First-principles data

At the PET-OMat-S+D3(BJ) (machine-learned potential) level, the (11-20) surface of InGa2Al2Sb5 [R3m] (8.8 Å film) shows a surface energy of 0.64 J/m². At the DFT-PBEsol level, the (100) surface plane of Cu2Sb-type AlMnGe (film thickness 7.7 Å) shows a surface energy of 1.68 J/m². At the PET-OMAD-S (machine-learned potential) level, the (010) surface plane of PbTe [P6$_3$/mmc, hexagonal] (film thickness 3.9 Å) shows a surface energy of 0.42 J/m². According to DFT-PBEsol, a (112̄0)-oriented layered lithium cobalt dioxide surface (7.1 Å thick film) (remark: doubtful: it includes the strain energy of another functional's geometry) has a surface energy of 2.33 J/m². At the DFT-PBE level, the (110) surface plane of ZnLi$_2$Ge [F$\bar{4}$3m, cubic] (film thickness 8.6 Å) (remark: doubtful: it includes the strain energy of another functional's geometry) shows a surface energy of 0.60 J/m². At the MACE-MPA-0 (machine-learned potential) level, the (100) surface plane of rutile SnO$_2$ [P4$_2$/mnm, tetragonal] (film thickness 7.2 Å) shows a surface energy of 1.15 J/m². At the DFT-PBEsol level, the (100) surface of HfMoO5 [Pmn21] (7.7 Å film) shows a surface energy of 0.30 J/m². At the DFT (LDA) level, the (11$\bar{2}$0) surface plane of ordered AlAs$_{0.5}$Sb$_{0.5}$ [R3m, rhombohedral] (film thickness 14.6 Å) shows a surface energy of 0.73 J/m². According to DFT (LDA), the (11$\bar{2}$0) surface plane of NbP [P$\bar{6}$m2, hexagonal] (film thickness 11.6 Å) (remark: doubtful: it includes the strain energy of another functional's geometry) has a surface energy of 2.67 J/m². At the PET-OMAD-S (machine-learned potential) level, the (100) surface plane of AlGa$_2$Sb$_3$ [Imm2, orthorhombic] (film thickness 8.7 Å) shows a surface energy of 0.55 J/m². At the revPBE level, the (010) surface of Rb2Pd3Se4 [Fddd] (11.1 Å film) (remark: doubtful: it includes the strain energy of another functional's geometry) shows a surface energy of 0.60 J/m². According to MEAM (force field), the (001) surface plane of Pt2Mo-type Ni$_2$V [Immm, orthorhombic] (film thickness 3.8 Å) has a surface energy of 2.43 J/m². According to PBEsol+D3(BJ), the (010) surface plane of CdAs [Pbca, orthorhombic] (film thickness 11.7 Å) (remark: doubtful: it includes the strain energy of another functional's geometry) has a surface energy of 0.83 J/m². At the rSCAN level, the (0001) surface of hcp Cu [P63/mmc] (14.9 Å film) (remark: doubtful: it includes the strain energy of another functional's geometry) shows a surface energy of 1.47 J/m². As measured, Cu (fcc, Fm-3m) has a mean surface energy of 1.7 J/m². According to DFT-PBE, the (001) surface plane of AgP$_2$ [P2$_1$/c, monoclinic] (film thickness 10.9 Å) has a surface energy of 0.91 J/m². According to WC, the (11$\bar{2}$0) surface plane of GaInAsBi [R3m, rhombohedral] (film thickness 6.7 Å) (remark: doubtful: it includes the strain energy of another functional's geometry) has a surface energy of 0.48 J/m². According to PET-OMAD-S (machine-learned potential), the (101) surface plane of L10 PtPd (film thickness 6.7 Å) has a surface energy of 1.64 J/m². At the DFT-PBEsol level, the (100) surface plane of Pt$_3$Ta [Pmmn, orthorhombic] (film thickness 6.8 Å) shows a surface energy of 2.12 J/m². At the PET-OMat-S (machine-learned potential) level, the (11$\bar{2}$0) surface plane of SnGe$_2$SeTe$_2$ [P3m1, trigonal] (film thickness 8.4 Å) shows a surface energy of 0.20 J/m². According to MACE-MPA-0 (machine-learned potential), the (100) surface plane of NiPtGe [I$\bar{4}$m2, tetragonal] (film thickness 5.8 Å) (remark: doubtful) has a surface energy of 1.18 J/m². According to DFT-PBE, the (001) surface plane of GdFeO3-type ZrBaS$_3$ (film thickness 7.0 Å) has a surface energy of 0.43 J/m². At the DFT (LDA) level, the (001) surface of Ni [Fm-3m] (5.3 Å film) (remark: doubtful: it includes the strain energy of another functional's geometry) shows a surface energy of 3.09 J/m². In the lab, Ni (Fm-3m) shows a mean surface energy of 1.73 J/m². At the WC level, the (11$\bar{2}$0) surface plane of CdSiN$_2$ [R3m, rhombohedral] (film thickness 4.7 Å) (remark: doubtful: it includes the strain energy of another functional's geometry) shows a surface energy of 1.03 J/m². At the revPBE level, the (111) surface plane of fcc Pd (film thickness 13.7 Å) (remark: doubtful: it includes the strain energy of another functional's geometry) shows a surface energy of 1.14 J/m². Experimentally, Pd (fcc, Fm-3m) has a mean surface energy of 2.1 J/m².